DFT results

| Crystal | Theory | Remark | Si-Br distance in the transition state (breaking bond) [Å] | Magnitude of the transition state's imaginary frequency (rigid slab) [cm-1] | Net Bader charge on the adsorbate in the transition state [e] | Zero-point correction to the forward barrier [eV] |
|---|---|---|---|---|---|---|
| Br atom transfer from adsorbed SiHBr to the Si-terminated Mo₃Si(110) surface, leaving SiH* | rev-vdW-DF2 | - | 2.83 | 129 | -0.40 | -0.03 |
| elementary step SiBr₂CH₃* + * → SiBrCH₃* + Br* on Mo(110) | rev-vdW-DF2 | a reactant or product has no intact minimum; further bonds break past the saddle | 2.68 | 41 | -0.64 | 0.00 |
| the reaction SiHBr2* → SiHBr* + Br* on Si-terminated tetragonal MoSi2(112) | rev-vdW-DF2 | the saddle is mainly another motion than the bond's breaking | 2.46 | 14 | -0.34 | -0.01 |
| Br atom transfer from adsorbed SiBrCH₃ to the Si-terminated TaSi₂(10-12) surface, leaving SiCH₃* | rev-vdW-DF2 | - | 2.67 | 67 | -0.31 | -0.02 |